Simulation summary

Q: What does r2SCAN give for monoclinic Ca4Au5Ge2 in P2/m?
A: The theoretical band gap with SOC is 0.00 eV.